DFT results

| Compound | System | Method | Remark | Result |
|---|---|---|---|---|
| gaseous AlCl2(NC4H8) | name: dichloro(pyrrolidino)aluminium | ωB97M-V//ωB97X-D3(BJ) | - | cation relaxation energy (E_relaxed − E_neutral geometry) -0.60 eV |
| reaction Rh(Me-amd)(CO)2(g) + 2 NH3(g) → Rh(s) + 4 HCN(g) + 2 CO(g) + 11/2 H2(g) | Me-amd: N,N'-dimethylacetamidinate | ωB97M(2) with measured sublimation enthalpies | the same calculation in ωB97M-V missed its lab check | change in enthalpy on reaction, ΔH, at 298 K 6.85 eV |
| Hf₀.₅Zr₀.₅O₂ with vanadium on 12.5% of its cation sites and charge-compensating vacancies on 3.12% of its cation sites, in the polar orthorhombic Pca2_1 phase | zero stress, single Zr₁₄Hf₁₃V₄O₆₄ SQS, homogeneous polarization switching via Pbcm, O ions crossing the cation planes | r2SCAN+rVV10 | this method missed its lab check; real films switch at far lower fields | intrinsic coercive field for forward switching, from the steepest slope of the energy path 15.3 MV/cm; ideal coercive field from the steepest point of the switching energy profile, backward 27.7 MV/cm |
| amorphous In-Ga-Zn-O (In:Ga:Zn = 4:2:3) | Ga atom (bonded to 4 O; 3.99 Å from the defect) at interstitial H (charge +1; as a hydroxyl; nearest metals Zn at 2.4 Å, In at 2.5 Å, Zn at 2.6 Å, In at 2.7 Å and Ga at 3.0 Å) | LAK on r2SCAN geometries | such values missed their lab check; a learned potential made the glass; the sign means little, as η is near 1 | ⁷¹Ga quadrupolar coupling constant C_Q 5.7 MHz |
| reaction between adsorbed cyclo[C(C(CH₂)(CH₃))CHCHC(CH₃)CHCH] and adsorbed O that yields adsorbed cyclo[C(C(CH₂)₂)CHCHC(CH₃)CHCH] and OH on Ru(101̄5) | - | rev-vdW-DF2 | - | C–H distance in the transition state, breaking bond 1.46 Å; dTS(H-O), forming bond 1.21 Å; abs(ν_imag) at the TS, rigid slab 1531 cm⁻¹; net Bader charge of the adsorbate at the transition state -1.18 e; ΔE_ZPE‡ for the forward reaction -0.18 eV |
| one Hf atom on free-standing pristine monolayer 1H-MoS2 | where it lands | r2SCAN+rVV10 | this method missed its lab check | atom–sheet distance, measured from the sheet's mid-plane 3.15 Å |
| SiHF adsorbate on the silicon-terminated (112) face of tetragonal-phase MoSi₂ | - | rev-vdW-DF2 | this method missed its lab check | formation energy E_f with respect to gaseous HF, SiH₄ and H₂ -1.69 eV |
| amorphous In-Ga-Zn-O (In:Ga:Zn = 3:1:2) | In atom (neighbours O at 2.13, 2.16, 2.22, 2.26 and 2.36 Å; nearest metal Zn at 3.09 Å; 2.0 Å from the defect) with the most spin in its sphere at an O vacancy (charge +1; the missing O was bonded to 1 In and 2 Zn; nearest metals In at 2.0 Å, Zn at 2.1 Å, Zn at 2.2 Å, In at 3.3 Å and Ga at 3.5 Å) | HSE06 on r2SCAN geometries | not checked against measurements; a learned potential made the glass; this method's Ga and In couplings were 30 to 70% too small in two measured radicals; the isotropic part lacks core polarization; this form is never the stable one in HSE06 | isotropic ¹¹⁵In HFCC 2923 MHz; ¹¹⁵In hyperfine interaction along the principal axis of weakest coupling 2847 MHz; second-strongest principal hyperfine coupling to the indium-115 nucleus 2851 MHz; largest-magnitude eigenvalue of the In-115 hyperfine matrix 3072 MHz |
| free pair of neutral bromine and tungsten atoms | lowest-energy electronic state found | scalar-relativistic r2SCAN | - | HOMO level at 1.4 Å separation -3.52 eV; HOMO level at 1.5 Å separation -3.25 eV; HOMO level at 1.6 Å separation -3.81 eV; HOMO level at 1.8 Å separation -3.93 eV; HOMO level at 2 Å separation -4.23 eV; HOMO level at 2.2 Å separation -4.62 eV |
| a-Al₂O₃ with a surface OH coverage of 7.2 per nm² | (dimethylamino)trimethylsilane adsorbed, 1.11 nm² supercell, gas pressure 10 Pa | transition-state theory on optB88-vdW//r2SCAN+rVV10 | not checked against measurements; one patch of a glass that a learned potential made; the slab has a lower form | base-10 logarithm of the equilibrium fractional coverage of the intact adsorbate at 250 °C, without reactions -5.0 |
| amorphous SiO2 with 4.1 OH per nm² | C atom (in C3H7ClSi; bonded to 2 H and 2 C) of the adsorbed product of the step O-H* + O-Si(nPr)Cl2* → (O)2Si(nPr)Cl* + HCl (earlier: Si(nPr)Cl3 binds at O-H and loses Cl as HCl), coverage 0.69 per nm² | r2SCAN on r2SCAN+rVV10 geometries | one small patch, and a learned potential made the glass; the surface is metastable, as it has a lower form; the product may have lower forms | ground-state partial charge on C from Bader analysis -0.01 e; Bader atomic charge q(C) in the core-hole final state, hole charge counted -1.07 e; adsorbate's uptake of Bader electrons in response to core ionisation (overstates the charge transfer) 0.08 |
| rocksalt magnesium oxide | Ti incorporated on the Mg sublattice (TiMg), lowest formation energy configuration for each q | HSE06 | the supercell may bias an open shell's anisotropy; not checked against measurements | isotropic elastic dipole in charge state 0 (positive for lattice expansion) 3.9 eV |
| parallel bilayer of H-MoTe2 midway between AbA BcB and AbA CaC stacking | under -4% biaxial strain, stacking listed bottom to top, anions in uppercase | r2SCAN+rVV10 | not checked against measurements | energy relative to AbA BcB stacking 14.79 meV per unit cell; spacing of the atomic planes bounding the van der Waals gap 3.777 Å |
| the reaction COOH* → CO2* + H* on Si-terminated C54-TiSi2(111) | - | rev-vdW-DF2 | not checked against measurements | reaction energy with each species adsorbed separately -0.18 eV |
| gas-phase dissociative ionization e⁻ + MoCl3(OEt) → MoCl3⁺ + OEt + 2 e⁻ | - | ωB97M-V//ωB97X-D3(BJ) | not checked against measurements; a structure keeps a stray imaginary mode | 0 K thermochemical threshold energy 12.30 eV |
| NH₃-covered Al/Ni-terminated NiAl(110) | slab cell with a surface area of 0.94 nm² | rev-vdW-DF2 | not checked against measurements | mean adsorption energy per adsorbate at 1.1 per nm² (negative values mean binding) -0.88 eV; mean adsorption energy per adsorbate at 2.1 per nm² (negative values mean binding) -0.80 eV; mean adsorption energy per adsorbate at 3.2 per nm² (negative values mean binding) -0.71 eV; mean adsorption energy per adsorbate at 4.3 per nm² (negative values mean binding) -0.66 eV; mean adsorption energy per adsorbate at 5.3 per nm² (negative values mean binding) -0.53 eV; mean adsorption energy per adsorbate at 6.4 per nm² (negative values mean binding) -0.44 eV |